Simulation summary

Calculations on V2Ga (#129) with r2SCAN yield a bulk modulus of 119 GPa.
Calculations on interstitial H (H_i) in zinc-blende BePo with the study of a defect (r²SCAN+rVV10, against HSE06's band edges) yield a ΔE_f of the defect at midgap under optimal growth conditions for its formation of 1.34 eV.
With r²SCAN+U, we obtain for Sr5Mn5O13 (P4/m) a magnetic moment per atom of 0.00 μ_B/atom.
Calculations on Bi3Mn2SbS8 (Cm) with r²SCAN+rVV10 yield a magnetic moment per atom of 0.00 μ_B/atom.
With PBEsol, we obtain for Hf4Zr5 (#194) a bulk modulus of 105 GPa.
With HSE06, we obtain for Mg4ZrN4 (P-1) a calculated min. direct gap of 2.54 eV and a calculated band-gap energy (incl. SOC) of 2.41 eV.
Calculations on Li8Ag31AuF40 (#1) with HSE06 yield a calculated bandgap of 1.57 eV.
With r2SCAN, we obtain for CuAsTe (#11) a magnetic moment per atom of 0.00 μ_B/atom.